r2SCAN+rVV10 gives EtNH2 adsorbed on Ir(111), with a quarter layer of O in fcc hollows (2×2) (molecular adsorption, coverage 0.98 nm⁻²) a minimum N-Ir distance between adsorbate N and surface Ir of 2.14 Å, a shortest donor-H-to-acceptor distance in N-H···O hydrogen bonds from the adsorbate of 2.28 Å, a largest change in carbon-nitrogen bond length on adsorption of 0.019 Å and a largest change in carbon-hydrogen bond length on adsorption of -0.011 Å.